crystal	space group	case	functional	remark	result
hexagonal La2O3	P-3m1	N on O's site next to a vacancy of O	HSE06	a level of N_O–v_O may be missing; shallow levels aren't counted	lowest stable q -3 e
GaSb	F-43m	Mn migration by the interstitial mechanism, zinc-blende, charge +1, unpaired electrons: 4	HSE06	-	3D migration barrier 0.25 eV
ordered LiTa0.75Nb0.25O3	R3	neutral Ta vacancy defect (Vac_Ta), site 3a at 0 0 0.89, Ta-rich	r²SCAN	-	ΔE_f 14.9 eV
InSnTe	R-3m	-	r2SCAN+rVV10	-	monolayer electron affinity χ 4.27 eV; single-layer thickness (outermost atoms, center to center) 9.22 Å; monolayer strain on release from the crystal -0.2 %; layer-to-layer distance in the crystal 12.54 Å; distance of closest approach between atoms of different layers 4.21 Å